Compound  System  Functional  Cl-In separation at the saddle point (bond formed in the reaction) [Å]  P-O separation at the saddle point (bond formed in the reaction) [Å]  P-Cl separation at the saddle point (bond broken in the reaction) [Å]  ν_imag of the transition state (lower bound) [1/cm]
bare bixbyite In2O3(111)  ligand transfer O* + PCl3 → O-PCl2* + Cl*, which hands Cl to a top In atom (originally bonded to 5 O), 1.78 nm² cell  r2SCAN+rVV10  2.75  2.04  2.43  218